Zr4Mn (space group I4/m), (100) surface, 11.7 Å thick film by DFT-r2SCAN => WF 3.45 eV
Ta4Ga2C (space group Pbam) by DFT-PBEsol => bulk modulus B 201 GPa
La2Mn2O3Se2 (space group I4/mmm), (100) surface, 4.0 Å thick film by DFT-HSE06 (remark: not the ground state) => highest spin magnetic moment among all atomic sites 4.315 Bohr magnetons
Ga7AlTe2Se6 (space group P3m1), cadmium incorporated on the gallium sublattice (site 3 of 7), 1 in every 28 substituted by r2SCAN+D3(BJ) (remark: doubtful: the moment doesn't fit the electron count, so bands are partly filled on this k-mesh) => cell spin magnetic moment 0.779 Bohr magnetons, highest spin magnetic moment among all atomic sites 0.072 Bohr magnetons
CdSiSb2 (space group I-42d), V substituting for Si, 1 in 8 by SCAN+rVV10 (remark: doubtful: the moment doesn't fit the electron count, so bands are partly filled on this k-mesh) => calculated maximum gap around the Fermi energy 0.329 eV, calculated highest occupied to lowest unoccupied eigenvalue gap 0.000 eV
NiAgCu3 (space group R3m), (11-20) surface, 7.8 Å thick film by DFT-PBEsol => WF 4.43 eV
Th2S2SeH2 (space group R-3m), two-dimensional (2D) nanosheet, thickness of 2 layers by r2SCAN+D3(BJ) => conduction band minimum below the vacuum level 4.41 eV
CaCoF4 (space group I4_1/a), (001) surface, 8.2 Å thick film by r2SCAN+rVV10 => conduction band minimum below the vacuum level 3.47 eV
chalcopyrite CuInS2 (space group I-42d), ruthenium incorporated on the indium sublattice, 1 in every 8 substituted by r2SCAN+D3(BJ) => cell spin magnetic moment 1 Bohr magnetons, highest spin magnetic moment among all atomic sites 0.720 Bohr magnetons
BaMnIrAs2 (space group I-4m2) by mBEEF (remark: not the ground state) => density of states N(E) averaged over approximately E_F ± 0.4 eV 0.589 states/eV per atom, spin polarization P close to the Fermi level 30.07 %, highest spin magnetic moment among all atomic sites 3.634 Bohr magnetons
YNiZnSi2 (space group I-4m2) by DFT-r2SCAN => density of states N(E) averaged over approximately E_F ± 0.2 eV 0.216 states/eV per atom
Ge (space group P43212), Be substituting for Ge (site 2 of 2), 1 in 24 by PET-OMat-S (machine-learned potential) => energy of substitution 1.13 eV